Computed values

[r2SCAN molecular dynamics] Si0.5Ge0.5(100)-(2×1), with one H on each dimer atom, then modified (added O: 1.6 per nm²), recoil ejection of SiHO from the surface, kick along the outward normal to the group SiHO as a whole with ligands that it shared with its neighbours, which has 2 Si-Ge and 1 O-Si bonds to the surface and whose Si lies 1.36 Å below the highest atom, 1.22 nm² cell at 0 K, one trajectory after a recoil of 10.34 eV: rise in potential energy 93.61 fs into the simulation = 7.25 eV, rise in potential energy 115.81 fs into the simulation = 7.50 eV
[LC-ωPBE] a Ge dangling bond (backed by three O) near the interface of nitrided GeO2 on Ge(001), 5.1 Å into the amorphous GeO2 from interface 1, total charge 0, reaction: Ge• + HF → Ge-F + H (remark: one path at one site in one model; an end point may not be fully relaxed; not checked against measurements): energy of the separated products relative to the separated reactants = 0.47 eV